DFT results

LDA run on ScBiSe2Te, 2D sheet, 180°-twisted bilayer, Te-on-Bi stacking (remark: doubtful) finished: CBM depth below vacuum = 4.02 eV
HSE06+D3(BJ) run on SnS2, sheet, two layers, turned 180°, S over a deeper S finished: CBM depth below vacuum = 5.01 eV